First-principles data

Bi₂O₂Se (bismuth oxyselenide) [#139] by BEEF-vdW (remark: without LO-TO splitting) => highest optical phonon frequency at Γ 410 cm^-1
Hf₂WAu [#65] by HISS => calculated electronic band gap 0.00 eV